Computed values

Calculations on the (100) facet of orthorhombic AuSi (Pnma, no. 62) with r2SCAN+rVV10 yield a γ_surf of 0.97 J/m^2.
Calculations on the (100) surface of Cu2HgGeTe2S2 (C2) with r2SCAN+rVV10 yield a γ_surf of 0.44 J/m^2.
Calculations on the (104) facet of tetragonal YNi2Si2 (I4/mmm, no. 139) (no spin) with r²SCAN yield a γ_surf of 1.72 J/m^2.
With r2SCAN+rVV10, we obtain for the (100) surface of rock-salt InSb (Fm-3m) a γ_surf of 0.50 J/m^2.
Calculations on the (101) surface of Sm2C2Te (C2/c) with r²SCAN yield a γ_surf of 0.60 J/m^2.
Calculations on the (001) facet of tetragonal ZrAg2Si2 (I4/mmm, no. 139) with r²SCAN yield a γ_surf of 1.02 J/m^2.
Calculations on the (21-31) facet of rhombohedral Nd4Ti3SnO14 (R-3m, no. 166) with r²SCAN yield a γ_surf of 1.21 J/m^2.
Calculations on the (0001) facet of trigonal Mg2Al2Te2Se3 (P-3m1, no. 164) with r2SCAN+rVV10 yield a γ_surf of 0.12 J/m^2.
Calculations on the (10-11) facet of hexagonal CaGa5 (P6/mmm, no. 191) with LDA yield a γ_surf of 0.62 J/m^2.
With r2SCAN+rVV10, we obtain for the (11-20) surface of CdGa4Sb4Se (R3m) a γ_surf of 0.64 J/m^2.
With r2SCAN+rVV10, we obtain for the (001) facet of monoclinic Rb3GdBr6 (C2, no. 5) a γ_surf of 0.14 J/m^2.
Calculations on the (114) facet of tetragonal ZrSnO4 (I4_1/a, no. 88) with r2SCAN+rVV10 yield a γ_surf of 1.52 J/m^2.
With r²SCAN, we obtain for the (061) facet of orthorhombic Fe5Pd (Cmmm, no. 65) a γ_surf of 2.21 J/m^2.
With GGA-PBEsol, we obtain for the (210) surface of La3Si (P42/n) a γ_surf of 0.92 J/m^2.
With r²SCAN, we obtain for the (112) facet of orthorhombic TaVW (Imma, no. 74) a γ_surf of 3.44 J/m^2.
Calculations on the (001) facet of orthorhombic ScCu4Al (Cmmm, no. 65) with r²SCAN yield a γ_surf of 1.69 J/m^2.